hafnium disulphide (HfS₂) in R-3m was studied in r2SCAN+rVV10, where its modulus of rigidity (G) equals 23.2 GPa, its Young's modulus (Y) equals 57.8 GPa, its Poisson's ratio equals 0.25, its density ρ equals 5.94 g/cc, its bulk modulus equals 28.5 GPa and its AU equals 9.3. When HfS2 (P-3m1) is measured, the bulk modulus is 31.9 GPa. When HfS2 (hexagonal, P-3m1) is measured, the density is 6.03 g/cm³ (theoretical density).
C₇H₈BrCuNO in P-1 was studied in r2SCAN+rVV10, where its elastic constant C44 equals 8.8 GPa, its elastic constant C55 equals 4.5 GPa, its elastic constant C66 equals 3.7 GPa, its elastic constant C14 equals 0.9 GPa, its elastic constant C15 equals -0.6 GPa and its elastic constant C16 equals 0.6 GPa.
double perovskite Ca₂LaO₆Ru was studied in r²SCAN, where its bulk modulus B equals 133 GPa.
Within r2SCAN shifted to the HSE06 gap, O₆PdSnSr₂ in P2₁/c is found to have a zero-frequency electronic refractive index of 2.48, a high-frequency dielectric constant of 6.16, an optical constant n at 589 nm of 2.82, a long-wavelength birefringence of 0.026, an optical anisotropy Δn (589 nm) of 0.036 and an absorption threshold for vertical transitions at α = 1 μm⁻¹ of 2.37 eV.
Cr₃Sc₂Si₄ in P4₁2₁2 was studied in r²SCAN, where its heat of formation equals -0.5 eV atom⁻¹.
MoTaW₂ in Immm was studied in r²SCAN, where its ρλ figure of merit along the worst transport axis equals 10.5 ×10⁻¹⁶ Ω m².
CaZnMn(AsO₄)₂(OH)·H₂O in P1 was studied in r2SCAN+U, where its H–O nearest-neighbor distance equals 1.00 Å, its As–O nearest-neighbor distance equals 1.66 Å, its Mn–O nearest-neighbor distance equals 1.90 Å, its Zn–O nearest-neighbor distance equals 2.03 Å and its Ca–O nearest-neighbor distance equals 2.39 Å.
La₃MnO₆ in Cmc2₁ was studied in r2SCAN+U, where its volume equals 16 Å³ per atom.